Relaxed structures from a DFT study of these cases:
- bulk wurtzite Al0.67Sc0.33N; ordered alloy with zigzag chains of the rarer cation, stress-free
- bulk hcp Ru; stress-free
- a shorted capacitor of wurtzite Al0.67Sc0.33N (0001) between Ru(0001) electrodes; 8 cation planes thick, ordered alloy with zigzag chains of the rarer cation, hcp Ru strained to fit the film, abrupt single-domain model

They can include metastable forms, forms that only their symmetry keeps from distorting, and reference structures, such as a clean host or a free molecule. Many lattices were held, and may come from another functional. Learned potentials proposed many of the starting structures, and made any amorphous part.

A periodic stack of film and electrode (48 Al, 72 N, 78 Ru and 24 Sc atoms), relaxed in r2SCAN+rVV10 with its third lattice vector free:
222
Lattice="0 9.8101 0 -8.4546 4.9051 0 -2.3351 4.4957 33.0971" pbc="T T T"
Al -0.013 6.544 0.039
Al -5.711 13.061 0.021
N -2.743 1.827 1.817
N -5.558 6.672 1.797
N -8.359 7.921 1.813
N -2.805 7.996 1.845
N -8.41 11.568 1.922
N -5.587 12.935 1.904
N -2.974 4.906 2.061
N -5.831 9.788 2.098
N -0.247 9.77 2.098
Sc -0.874 4.845 2.337
Sc -6.591 4.898 2.33
Sc -3.725 9.822 2.317
Al -0.998 1.656 2.477
Al -3.803 3.238 2.463
Al -3.813 6.56 2.471
Al -6.605 8.086 2.459
Al -1.029 8.082 2.478
Al -6.628 11.482 2.486
N -1.075 1.77 4.346
N -3.877 3.111 4.342
N -3.902 6.666 4.343
N -6.704 7.984 4.331
N -1.093 7.984 4.355
N -6.697 11.571 4.362
N -6.484 4.883 4.518
N -0.813 4.867 4.517
N -3.645 9.797 4.502
Sc -2.904 4.891 4.827
Sc -5.734 9.779 4.815
Sc -8.576 14.682 4.819
Al -5.673 6.55 4.948
Al -8.474 8.1 4.946
Al -2.865 8.113 4.941
Al -8.481 11.457 4.933
Al -2.851 11.473 4.944
Al -5.661 13.021 4.932
N -5.596 6.659 6.826
N -8.402 8.001 6.825
N -2.789 8.012 6.824
N -8.411 11.562 6.82
N -2.777 11.566 6.824
N -5.59 12.912 6.819
N -3 4.885 6.995
N -5.817 9.782 7.002
N -8.652 14.686 6.991
Sc -6.567 4.877 7.316
Sc -0.917 4.877 7.33
Sc -3.742 9.79 7.346
Al -0.993 1.65 7.409
Al -3.812 3.209 7.411
Al -3.816 6.557 7.415
Al -6.625 8.109 7.424
Al -1.001 8.104 7.404
Al -6.627 11.46 7.409
N -1.065 1.752 9.289
N -3.889 6.658 9.295
N -6.7 8.015 9.311
N -1.07 8.003 9.286
N -6.7 11.556 9.302
N -3.885 12.915 9.292
N -6.478 4.88 9.481
N -0.841 4.877 9.497
N -3.667 9.787 9.539
Sc -2.93 4.882 9.825
Sc -5.753 9.786 9.848
Sc -8.563 14.687 9.815
Al -5.665 6.556 9.895
Al -8.488 8.1 9.897
Al -2.842 8.089 9.896
Al -8.488 11.466 9.889
Al -2.838 11.482 9.894
Al -5.663 13.014 9.889
N -5.587 6.659 11.775
N -8.408 7.998 11.774
N -2.755 7.981 11.77
N -8.408 11.57 11.766
N -2.751 11.586 11.768
N -5.583 12.909 11.766
N -3.014 4.881 11.995
N -8.64 14.689 11.979
N -5.812 9.782 12.102
Sc -3.658 9.784 12.24
Sc -0.914 4.879 12.295
Sc -6.542 14.688 12.311
Al -3.816 6.569 12.407
Al -6.653 8.056 12.389
Al -0.988 8.098 12.399
Al -6.65 11.512 12.376
Al -0.988 11.47 12.404
Al -3.812 12.999 12.399
N -3.905 6.689 14.282
N -6.726 7.987 14.285
N -1.077 8 14.27
N -6.72 11.586 14.261
N -1.078 11.567 14.277
N -3.898 12.875 14.271
N -9.281 9.783 14.435
Sc -5.732 9.789 14.433
N -3.657 9.782 14.419
N -6.442 14.691 14.461
Sc -2.937 4.875 14.741
Sc -8.545 14.689 14.79
Al -5.668 6.565 14.921
Al -8.506 8.106 14.902
Al -2.849 8.115 14.904
Al -2.852 11.448 14.904
Al -8.494 11.463 14.888
Al -5.662 13.002 14.904
N -3.054 4.867 16.825
N -5.603 6.698 16.814
N -8.452 8.003 16.786
N -2.761 8.015 16.788
N -2.773 11.54 16.792
N -8.418 11.56 16.751
N -5.591 12.866 16.779
N -8.606 14.693 16.894
Sc -9.457 9.797 17.346
Al -3.791 6.535 17.428
Al -9.402 13.027 17.438
Al -3.804 13.017 17.428
Sc -6.546 14.67 17.384
Sc -3.579 9.772 17.535
Al -9.436 16.324 17.463
Al -6.771 7.946 17.593
Al -6.749 11.645 17.619
Ru -6.321 9.774 19.301
Ru -8.619 7.779 19.872
Ru -2.803 3.687 19.968
Ru -3.394 6.354 20.031
Ru -5.92 7.015 19.959
Ru -1.475 8.241 20.005
Ru -4.042 8.931 20.045
Ru -9.298 10.604 19.961
Ru -2.069 10.887 19.978
Ru -4.696 11.683 19.958
Ru -7.294 12.454 19.997
Ru -5.319 14.263 20.012
Ru -7.996 14.994 19.983
N -7.762 9.482 20.523
Ru -7.072 8.23 22.041
Ru -3.185 12.018 22.027
Ru -6.457 15.412 22.029
Ru -9.059 16.164 22.049
Ru -3.832 4.833 22.082
Ru -1.89 6.74 22.124
Ru -4.496 7.471 22.089
Ru -9.721 9.003 22.097
Ru -2.545 9.389 22.088
Ru -5.146 10.13 22.082
Ru -7.739 10.877 22.095
Ru -5.795 12.748 22.055
Ru -8.413 13.516 22.086
Ru -3.409 6.363 24.187
Ru -6.016 7.115 24.199
Ru -8.609 7.866 24.175
Ru -4.059 9.005 24.185
Ru -6.649 9.752 24.178
Ru -9.264 10.522 24.199
Ru -2.106 10.9 24.192
Ru -4.7 11.646 24.17
Ru -7.307 12.403 24.194
Ru -9.923 13.164 24.187
Ru -2.755 13.53 24.18
Ru -5.371 14.286 24.161
Ru -7.969 15.049 24.17
Ru -3.838 4.844 26.326
Ru -1.897 6.748 26.344
Ru -4.498 7.497 26.323
Ru -7.11 8.23 26.336
Ru -9.69 8.989 26.33
Ru -2.549 9.392 26.34
Ru -5.136 10.132 26.338
Ru -7.755 10.875 26.326
Ru -3.181 12.029 26.333
Ru -5.786 12.785 26.307
Ru -8.416 13.547 26.33
Ru -6.455 15.405 26.324
Ru -9.054 16.173 26.353
Ru -3.405 6.371 28.431
Ru -6.666 9.733 28.405
Ru -4.68 11.678 28.42
Ru -7.314 12.415 28.391
Ru -5.355 14.293 28.435
Ru -6.018 7.103 28.461
Ru -8.604 7.859 28.49
Ru -4.067 9.01 28.468
Ru -9.278 10.516 28.455
Ru -2.111 10.897 28.503
Ru -9.95 13.178 28.473
Ru -2.727 13.541 28.493
Ru -7.972 15.043 28.47
Ru -5.216 10.254 30.423
Ru -7.679 10.89 30.38
Ru -5.826 12.77 30.405
Ru -8.453 13.414 30.447
Ru -4.487 7.435 30.476
Ru -6.985 8.185 30.516
Ru -10.35 11.666 30.544
Ru -3.22 12.096 30.534
Ru -3.82 14.738 30.458
Ru -6.417 15.334 30.516
Ru -9.554 9.045 30.572
Ru -2.67 9.4 30.585
Ru -9.047 16.151 30.558
N -6.247 11.178 32.237
N -3.456 6.288 32.287
N -9.041 12.469 32.34
N -6.273 7.685 32.502
N -3.445 12.421 32.573
N -9.037 16.091 32.619
N -8.939 9.368 32.813
N -3.074 9.359 32.819
N -6.014 14.332 32.804
Al -5.227 6.204 33.043
Al -2.344 7.688 33.05
Sc -5.183 9.392 32.967
Al -8.041 11.015 33.032
Sc -8.098 14.313 33.007
Sc -2.545 14.254 33.009
Al -5.223 12.616 33.071
